First-principles data

| compound | symmetry | theory | result |
|---|---|---|---|
| Sr2Rh12Sn7 | P-6 | r2SCAN | mean ε2 of the transitions between bands from 800 to 2500 nm 47.4; mean absorption of a small sphere in water from 700 to 1350 nm 4.6 μm² per μm³; mean absorption of a small sphere in water from 400 to 700 nm 19.6 μm² per μm³ |
| TbPdAl | P-62m | r2SCAN | formation energy -0.92 eV/atom |
| AgAlLi2 | F-43m, cubic | r2SCAN | magnetic moment 0.00 μB/atom |
| half-Heusler AlLiSi | - | r2SCAN | bulk modulus 67 GPa |